bixbyite indium oxide, Rh(In) defect, In site with S₆ symmetry, neutral charge state, defect concentration 1 × 10²⁰ cm⁻³ | r²SCAN + T-matrix and Boltzmann transport (remark: this method missed its lab check) | relative lowering of the 300 K lattice thermal conductivity 3.4 % | defect contribution to the thermal resistivity at 300 K 2.7 m K/kW
zinc-blende ZnSe (F-43m), Sn(Zn) defect, 1×10²⁰ cm⁻³ of defects in the +2 charge state, neglecting phonon-carrier scattering | r²SCAN + T-matrix and Boltzmann transport (remark: this method missed its lab check on dopants that give free carriers; the defect's scattering is probably a little low; the change in the bonds probably reaches beyond the atoms calculated) | relative lowering of the 300 K lattice thermal conductivity 20 % | defect contribution to the thermal resistivity at 300 K 14 m K/kW
beta-gallium oxide (C2/m), As(Ga) defect, neutral defects on octahedrally coordinated Ga sites at 1×10²⁰ cm⁻³, orientation-averaged | PBEsol (partly with r²SCAN force constants) + T-matrix and Boltzmann transport (remark: the same calculation in r2SCAN missed its lab check; probably a little high, from the phonon mesh) | relative lowering of the 300 K lattice thermal conductivity 9.3 % | defect contribution to the thermal resistivity at 300 K 6.0 m K/kW
β-silicon carbide, P(Si) defect, 1×10²⁰ cm⁻³ of defects in the +1 charge state, neglecting phonon-carrier scattering | PBEsol (partly with r²SCAN force constants) + T-matrix and Boltzmann transport (remark: the same calculation in r2SCAN missed its lab check on dopants that give free carriers; the defect's scattering is probably a little low) | relative lowering of the 300 K lattice thermal conductivity 5.1 % | defect contribution to the thermal resistivity at 300 K 0.11 m K/kW
C (carbon) (Fd-3m), Ce(C) defect, 1×10²⁰ cm⁻³ of defects in the +2 charge state, neglecting phonon-carrier scattering | r²SCAN + T-matrix and Boltzmann transport (remark: this method missed its lab check on dopants that give free carriers) | relative lowering of the 300 K lattice thermal conductivity 84 % | defect contribution to the thermal resistivity at 300 K 2.3 m K/kW
alpha-alumina (R-3c), Zr(Al) defect, q = +1, defect density 1×10²⁰ cm⁻³, without phonon-carrier scattering, orientational average | PBEsol (partly with r²SCAN force constants) + T-matrix and Boltzmann transport (remark: the same calculation in r2SCAN missed its lab check on dopants that give free carriers; the defect's scattering is probably a little low) | relative lowering of the 300 K lattice thermal conductivity 27 % | defect contribution to the thermal resistivity at 300 K 9.9 m K/kW
ZnInGaO₄ (indium gallium zinc oxide) (R3m), As(In) defect, ordered structure, charge state +2, phonon-carrier scattering neglected, defect concentration 1×10²⁰ cm⁻³, directionally averaged | HSE06 (partly with r²SCAN force constants) + T-matrix and Boltzmann transport (remark: the same calculation in r2SCAN missed its lab check on dopants that give free carriers; the defect's scattering is probably a little low; the real, disordered material conducts heat much less well; probably a little high, from the phonon mesh) | relative lowering of the 300 K lattice thermal conductivity 14 % | defect contribution to the thermal resistivity at 300 K 6.7 m K/kW
c-boron arsenide, Mo(B) defect, defect density 1e20 cm-3, +1 charge state, 2 unpaired spins, electron-phonon scattering not included | HSE06 (partly with r²SCAN force constants) + T-matrix and Boltzmann transport (remark: the same calculation in r2SCAN missed its lab check on dopants that give free carriers; leaves out scattering by the defect's spin or reorientation; from a small supercell, whose images affect the defect strongly) | relative lowering of the 300 K lattice thermal conductivity 93 % | defect contribution to the thermal resistivity at 300 K 7.8 m K/kW
silicon-I, Tiᵢ defect, defect density 1e20 cm-3, +1 charge state, 3 unpaired spins, electron-phonon scattering not included | r²SCAN + T-matrix and Boltzmann transport (remark: this method missed its lab check on dopants that give free carriers; leaves out scattering by the defect's spin or reorientation) | relative lowering of the 300 K lattice thermal conductivity 41 % | defect contribution to the thermal resistivity at 300 K 4.1 m K/kW
beta-Si3N4 (P63/m), C on N's site, 2c (on the threefold axis) N site, neutral, 1 unpaired electron, 1e20 defects/cm³, averaged over directions | r²SCAN + T-matrix and Boltzmann transport (remark: this method missed its lab check; leaves out scattering by the defect's spin or reorientation; this method makes the pure crystal's conductivity far too high; a defect's relative effect may be much too large) | relative lowering of the 300 K lattice thermal conductivity 12 %
c-BN, boron-site zinc, net charge -1 per defect, number density 1 x 10^20/cm^3, scattering by free charge carriers excluded | PBEsol (partly with r²SCAN force constants) + T-matrix and Boltzmann transport (remark: the same calculation in r2SCAN missed its lab check on dopants that give free carriers; the defect's scattering is probably a little low) | relative lowering of the 300 K lattice thermal conductivity 59 % | defect contribution to the thermal resistivity at 300 K 1.6 m K/kW
bromellite (beryllium oxide), Cr(Be) defect, charge state -1, 5 unpaired electrons, free-carrier scattering neglected, defect concentration 1 × 10²⁰ cm⁻³, directionally averaged | PBEsol (partly with r²SCAN force constants) + T-matrix and Boltzmann transport (remark: the same calculation in r2SCAN missed its lab check on dopants that give free carriers; the defect's scattering is probably a little low; leaves out scattering by the defect's spin or reorientation) | relative lowering of the 300 K lattice thermal conductivity 58 % | defect contribution to the thermal resistivity at 300 K 3.7 m K/kW
zinc-blende InP (F-43m), Hf on In's site, charge +1, no free-carrier scattering, 1e20 defects/cm³ | r²SCAN + T-matrix and Boltzmann transport (remark: this method missed its lab check on dopants that give free carriers; the defect's scattering is probably a little low) | relative lowering of the 300 K lattice thermal conductivity 51 % | defect contribution to the thermal resistivity at 300 K 16 m K/kW
wurtzite gallium nitride, Be(Ga) defect, q = -1, defect density 1×10²⁰ cm⁻³, without phonon-carrier scattering, orientational average | PBEsol (partly with r²SCAN force constants) + T-matrix and Boltzmann transport (remark: the same calculation in r2SCAN missed its lab check on dopants that give free carriers; the defect's scattering is probably a little low) | relative lowering of the 300 K lattice thermal conductivity 33 % | defect contribution to the thermal resistivity at 300 K 2.2 m K/kW
w-aluminum nitride, Si(Al) defect, q = +1, defect density 1×10²⁰ cm⁻³, without phonon-carrier scattering, orientational average | PBEsol (partly with r²SCAN force constants) + T-matrix and Boltzmann transport (remark: the same calculation in r2SCAN missed its lab check on dopants that give free carriers; the defect's scattering is probably a little low) | relative lowering of the 300 K lattice thermal conductivity 11 % | defect contribution to the thermal resistivity at 300 K 0.41 m K/kW
zinc-blende aluminum phosphide, aluminum vacancies, 1×10²⁰ cm⁻³ of defects in the -3 charge state, neglecting phonon-carrier scattering | HSE06 (partly with r²SCAN force constants) + T-matrix and Boltzmann transport (remark: the same calculation in r2SCAN missed its lab check on dopants that give free carriers; the defect's scattering is probably a little low; the change in the bonds probably reaches beyond the atoms calculated; a lower structure may have been missed; this charge state may not be the stable one) | relative lowering of the 300 K lattice thermal conductivity 59 % | defect contribution to the thermal resistivity at 300 K 14 m K/kW